First-principles data

TiNbWCu (#47) by MACE-MPA-0 (machine-learned potential) => bulk modulus K 176 GPa
tetragonal perovskite PTO, under biaxial strain of +4.5% in the (110) plane by PBEsol => calculated minimum direct band gap 2.393 eV
lithium nitride (Li3N) (#221), +2% axial strain along [001] at fixed cross-section by vdW-DF-cx => energy relative to the unstrained structure 1.822 meV atom⁻¹, σ_uniaxial (tensile > 0) 1.943 GPa
BaNi2Si (Pmmn) by SOGGA => formation energy -0.5 eV atom⁻¹